Simulation summary

crystal & space group & case & method & remark & result \\
\hline
Y$_3$PdLi$_2$ & P4/mmm & - & r2SCAN & - & density of states N(E) averaged over approximately E$_F$ ± 0.2 eV 0.882 states/eV per atom \\
Ir$_2$SnPb$_7$ & Cm & +1.5% biaxial strain in the (001) plane & rSCAN & - & density of states N(E) averaged over approximately E$_F$ ± 0.2 eV 0.434 states/eV per atom \\
Pt5Ag3 & R-3m & - & TM & doubtful & density of states N(E) averaged over approximately E$_F$ ± 0.2 eV 0.666 states/eV per atom \\
Zr$_2$W$_3$Ni & C2 & at 8 GPa & SCAN+rVV10 & - & density of states N(E) averaged over approximately E$_F$ ± 0.2 eV 0.913 states/eV per atom \\
Co3Ag2Cu2 & Cm & at 10 GPa & r2SCAN & - & density of states N(E) averaged over approximately E$_F$ ± 0.2 eV 0.532 states/eV per atom; spin polarization around the Fermi energy -53.96 %; max. atomic spin moment m$_s$ 1.986 μ_B \\
TiMo$_8$ & I4/mmm & - & SG4 & - & density of states N(E) averaged over approximately E$_F$ ± 0.2 eV 0.527 states/eV per atom \\
PdAuSn$_6$ & R$\bar{3}$ & on the lattice of NiAuSn6 & PBEsol & - & density of states N(E) averaged over approximately E$_F$ ± 0.2 eV 0.396 states/eV per atom \\
IrGeTe$_4$ & P2/m & on the lattice of IrSnTe4 & r2SCAN & - & density of states N(E) averaged over approximately E$_F$ ± 0.2 eV 0.396 states/eV per atom \\